[SevenNet-0 (machine-learned potential)] C1 Fe3 Mg1 in Pm-3m: bulk modulus = 173 GPa
[PET-OMAD-S (machine-learned potential)] Hf6HgBiPb in P-6: bulk modulus = 112 GPa